DFT results

* RuCl4 adsorbed on Ru(0001) already carrying 23.6 B adatoms per square nanometre, 1.02 nm² cell: rev-vdW-DF2 (remark: the surface itself rearranges; a bond is so stretched that an adsorbate may be little more than its pieces; an adsorbed state may be short-lived; the layer has a lower arrangement that the search missed; the search may have missed a lower arrangement of the layer) minimum adsorbate–surface Ru–B distance 2.03 Å, minimum adsorbate–surface Cl–B distance 1.77 Å, longest Ru-Cl bond length in the adsorbate 2.44 Å